| Formula | System | Theory | Remark | Core-level Mg 2p binding-energy shift (relative to the perfect crystal) [eV] |
|---|---|---|---|---|
| rocksalt magnesium monoxide | Ga_Mg-N_O associate, charge 0, atom: Mg with 1 N at 2.09 Å and 5 O at 2.10 to 2.14 Å, 2.1 Å from the defect | PBEsol ΔSCF on r²SCAN geometries | such values missed their lab check, which had only other elements; the frozen core may make Mg's shifts 10 to 20% too large | -0.41 |